Computed values

| Formula | Space group | System | Functional | Remark | Result |
|---|---|---|---|---|---|
| gas-phase reaction Co(SiH3)(CO)4 → Co(CO)4 + SiH3 | - | - | a collision-limit estimate on PBE0-D3(BJ) | not checked against measurements | log10 of an upper bound on the high-pressure rate constant in s⁻¹ (200 °C) -5.7; log10 of an upper bound on the high-pressure rate constant in s⁻¹ (300 °C) -1.4; log10 of an upper bound on the high-pressure rate constant in s⁻¹ (400 °C) 1.7 |
| low-density a-InGaZnO$_{4}$ (ρ = 5.24 g/cm³) | - | 10 O atoms (those within 4 Å of the defect) at interstitial H (charge -1; as H on metal; nearest metals Zn at 1.7 Å, Zn at 1.8 Å, Zn at 2.9 Å, In at 3.0 Å and Ga at 3.6 Å) | r²SCAN | not checked against measurements; a learned potential made the glass; usually not the lowest form at this charge; includes a lasting rearrangement of the glass; without the cell's charged background, about 0.2 eV higher per unit of positive charge | mean initial-state O 1s binding-energy shift (relative to the same atoms without the defect) -0.16 eV |
| Si(100)-(2×1), with one H on each dimer atom, after replacing 6.8 H per nm² by F | - | removal of one surface atom as SiF4(g), 1.18 nm² cell | HSE06//r2SCAN+rVV10 | not checked against measurements; an upper bound | removal energy (at the easiest site found, with any ligands taken from the surface) 4.15 eV |
| monoclinic hafnium oxide | P2$_{1}$/c | cadmium substituting for hafnium, μ$_{tot}$(q = +1) = 1 μB, μ$_{tot}$(q = 0) = 0 μB | HSE | the same atoms are lower as another defect; the host also self-traps holes; such energies were too low in their lab check | vertical photoionization energy (hole release from charge +1) 1.91 eV |
| bare (111) face of copper | - | reaction EtSH → SEt* + H* (by S-H scission; EtSH = ethanethiol), surface cell area 0.88 nm², p = 10 Pa | transition-state theory on rev-vdW-DF2//r2SCAN+rVV10 | this method missed its lab check on sticking probabilities; assumes that the H is carried off | log10 of the net rate per site in s⁻¹, ignoring competing reactions (150 °C) 4.3; log10 of the net rate per site in s⁻¹, ignoring competing reactions (250 °C) 3.9; log10 of the net rate per site in s⁻¹, ignoring competing reactions (350 °C) 3.5; log10 of the net rate per site in s⁻¹, ignoring competing reactions (450 °C) 3.2 |
| Ag$_{3}$Pt | Pm-3m | - | r2SCAN + Boltzmann transport | this method missed its lab check | electron mean free path at 295 K, as ρλ over the phonon-limited resistivity 40.7 nm; current-weighted electron mean free path at 295 K 43.9 nm |
| Al(NEt2)3 adsorbed on hydroxylated α-Al2O3(0001), with 15.3 bridging OH per nm² | - | molecular adsorption, coverage 0.73 nm⁻² | r2SCAN+rVV10 | a bond of the surface opens | net Bader charge on the adsorbate 0.12 e; vacuum level shift on adsorption 0.67 eV |
| a-SiO$_{2}$ with 4.1 OH/nm² | - | reaction O-Si(SiCl3)Cl2* + H2O → O-Si(SiCl3)Cl(OH)* + HCl (co-reactant's ligand exchange; following O-H* + Si2Cl6 → O-Si(SiCl3)Cl2* + HCl; the grafted Si is bonded to one O of the surface; SiCl3 = trichlorosilyl), A = 1.45 nm² per surface cell | transition-state theory on r2SCAN+rVV10 | this method missed its lab check on barriers; a higher saddle may lie on the way; one patch of a glass that a learned potential made | log10 of the rate constant of crossing the barrier in s⁻¹ (from the adsorbed state, 300 °C) 6.8; log10 of the rate constant of crossing the barrier in s⁻¹ (from the adsorbed state, 400 °C) 7.4 |
| gaseous Ru(C6H6)(cod) | - | name: (benzene)(1,5-cyclooctadiene)ruthenium | binary-encounter-Bethe (BEB) theory on Hartree-Fock orbitals with an ωB97M-V threshold | not checked against measurements; Hartree-Fock's electronic state may differ from DFT's | total electron-impact ionization cross section at 50 eV 36.9 Å²; total electron-impact ionization cross section at 70 eV 38.9 Å²; total electron-impact ionization cross section at 100 eV 37.8 Å²; total electron-impact ionization cross section at 200 eV 30.0 Å²; total electron-impact ionization cross section at 500 eV 17.6 Å²; total electron-impact ionization cross section at 1000 eV 10.7 Å² |
| zinc-blende gallium arsenide | F-43m | oxygen at an interstitial site, μ$_{i}$ = μ$_{i}$(pure element) for every species | rev-vdW-DF2 with HSE06 band edges | a lower state may be missing; not checked against measurements | formation energy with Fermi level in mid gap -0.87 eV; most stable charge with Fermi level in mid gap 0.00 e |
| *CH$_{3}$CH$_{2}$I → *CH$_{2}$CH$_{2}$I + *H on CH$_{3}$*-precovered Ru(0001), 5.9 CH$_{3}$* nm⁻² | - | in-plane cell area 1.02 nm² | optB88-vdW//rev-vdW-DF2 | the same calculation in rev-vdW-DF2 missed its lab check on clean surfaces' barriers; an adsorbed state may be short-lived; the saddle is mainly another motion than the bond's breaking; further bonds break past the saddle; the top lies below the separated reactants or products | reverse activation barrier from the separately adsorbed products -0.27 eV |
| hydroxylated anatase TiO$_{2}$(001) (4.7 terminal OH per nm²) with adsorbed Br$_{2}$ | - | molecular adsorption, coverage 0.78 nm⁻² | r2SCAN+rVV10 | the real surface's reconstruction is left out | deformation energy of the surface 0.08 eV; deformation energy of the adsorbate 0.02 eV; interaction energy of the deformed adsorbate and surface -0.54 eV; nonlocal dispersion term of the adsorption energy -0.18 eV; zero-point energy change on adsorption 0.01 eV; highest harmonic wavenumber of the adsorbate 281 cm-1 |
| pyridine adsorbed on bare wurtzite ZnO(10-10) | - | molecular adsorption, coverage 0.75 nm⁻² | RPBE-D3//r2SCAN+rVV10 | - | adsorption energy (negative if bound) -1.38 eV |
| splitting of chemisorbed BF into boron and fluorine adatoms on Mo(321) pre-covered by boron at 23.4 atoms/nm² | - | in-plane cell area 1.11 nm² | r2SCAN+rVV10//rev-vdW-DF2 | the same calculation in rev-vdW-DF2 missed its lab check on clean surfaces' barriers; the layer has a lower arrangement that the search missed | activation barrier from the adsorbed reactant 1.19 eV; energy of the transition state less that on the clean surface, both relative to the gas 0.96 eV |
| baddeleyite (zirconia) | - | carbon substituting for oxygen neighboring hydrogen at an interstitial site, charge 0, spin 1/2, on the O site with 3 Zr at a mean 2.09 Å, about C1 symmetry, nucleus: O with 3 Zr at 2.06 to 2.16 Å, 2.9 Å from the atom with the most spin | HSE | this charge is never the stable one | net p spin on the atom (in its PAW sphere) 0.021 electrons |
| 1L WSSe (S-W-Se, S side down) on 1L MoSe$_{2}$ in the AbA CbC configuration | - | site order bottom to top, uppercase = anion, coherently strained layers | r2SCAN+rVV10 | not checked against measurements | calculated band gap 1.14 eV |
| free-standing (110)-cut slab of CaF₂-type CeO$_{2}$ (Fm-3m) containing 8 cation planes | - | under -2% biaxial strain, clean surfaces | r2SCAN+rVV10 | not checked against measurements | effective coordination number in cation layer 1 (counted from the surface, mean of both faces) 6.0; effective coordination number in cation layer 2 (counted from the surface, mean of both faces) 7.9; effective coordination number in cation layer 3 (counted from the surface, mean of both faces) 8.0; effective coordination number in cation layer 4 (counted from the surface, mean of both faces) 8.0 |
| oxidative addition step Ir(acac)(CO) (g) + CH$_{4}$ (g) → IrH(acac)(CH$_{3}$)(CO) (g) | - | acac: acetylacetonate | transition-state theory with Eckart tunneling on r2SCAN-D4//ωB97X-D3(BJ) | the same calculation in ωB97M-V missed its lab check on rates; in ωB97M-V at 300 °C it's limited by collisions, so only an upper bound; overstated, as the saddle lies below the reactants; may be far slower at low pressure | log10 of the rate constant in cm³ molecule⁻¹ s⁻¹ (100 °C, high-pressure limit) -9.2; log10 of the rate constant in cm³ molecule⁻¹ s⁻¹ (200 °C, high-pressure limit) -9.2; log10 of the rate constant in cm³ molecule⁻¹ s⁻¹ (300 °C, high-pressure limit) -9.2; log10 of the rate constant in cm³ molecule⁻¹ s⁻¹ (400 °C, high-pressure limit) -9.1 |
| an extra K atom in amorphous SiBCN with 8% H | - | Fermi level at mid-gap | r2SCAN+rVV10 on r2SCAN geometries | not checked against measurements; the glass is a bond-switching model; the guest binds to a flaw of the glass in some cells | most stable charge state 1 e |
| acid hydrolysis of the Ge–Si bond in the SiGe cluster model GeH$_{2}$(SiH$_{3}$)-SiH$_{3}$ by aqueous H$_{3}$O⁺ | - | 3 more waters included explicitly, 1 mol dm⁻³ etchant, proceeds directly with no adduct | ωB97M-V/C-PCM//B3LYP-D4 | this method missed its lab check; the change with temperature is unreliable; ωB97M-V's barriers for Ge and SiGe are far above those from measured etch rates | log10 of the Eyring rate per bond in s⁻¹ (80 °C, 1 mol/L of etchant) -19.3; log10 of the Eyring rate per bond in s⁻¹ (160 °C, 1 mol/L of etchant) -15.0 |
| gas-phase dissociative electron attachment e⁻ + Si(nPr)Cl3 → Si(nPr)Cl2⁻ + Cl | - | - | ωB97M-V//ωB97X-D3(BJ) | not checked against measurements | thermochemical threshold energy at 0 K 2.57 eV |
| the product complex of the gas-phase ligand exchange TiCl4 + AlH3 → TiHCl3 + AlH2Cl | - | singlet | PBE0-D3(BJ)//ωB97X-D3(BJ) | not checked against measurements | enthalpy at 298 K relative to the separated reactants -94.8 kJ/mol |
| prereaction complex for the ligand exchange Rh(CH$_{2}$CHCH$_{2}$)$_{3}$(g) + Al(CH$_{3}$)$_{3}$(g) → Rh(CH$_{2}$CHCH$_{2}$)$_{2}$(CH$_{3}$)(g) + Al(CH$_{2}$CHCH$_{2}$)(CH$_{3}$)$_{2}$(g) | - | in the singlet electronic state | ωB97X-D3(BJ) | - | Al-C distance (bond that the reaction forms) 2.99 Å; Al-C Mayer bond order (bond that the reaction forms) 0.00 |
| Mg/Nb co-substituted Pca2₁ ZrO$_{2}$ (Mg on 3.12% of cation sites, Nb on 6.25% of cation sites) | - | stress-free, Zr$_{29}$Nb$_{2}$MgO$_{64}$ SQS supercell, one configuration | LDA | not checked against measurements | lattice constant a 5.203 Å; lattice constant b 4.999 Å; lattice constant c 5.020 Å |